Within DFT (r2SCAN), SrCaF4 (space group I41/amd) (at 600 K) is found to have a κ<sub>ph</sub> of 2.5 W/mK, a κ<sub>L</sub> (isotopically pure) of 2.5 W/mK, a lattice thermal conductivity including grain-boundary scattering (100 nm grains) of 2.2 W/mK, a lattice component of thermal diffusivity of 0.92 mm²/s, a C<sub>V</sub> of 2.72 MJ/(m³ K) and an anharmonic phonon line width in % of frequency (heat-capacity-weighted average) of 7.2.
Within r2SCAN+rVV10, Ga<sub>4</sub>GeSb<sub>2</sub>Te (space group I-42m) (at T = 600 K) is found to have a κ<sub>ph</sub> of 6.0 W/mK, a κ<sub>L</sub> (isotopically pure) of 6.1 W/mK, a lattice thermal conductivity including grain-boundary scattering (100 nm grains) of 3.4 W/mK, a lattice component of thermal diffusivity of 4.0 mm²/s, a C<sub>V</sub> of 1.50 MJ/(m³ K) and an anharmonic phonon line width in % of frequency (heat-capacity-weighted average) of 1.9.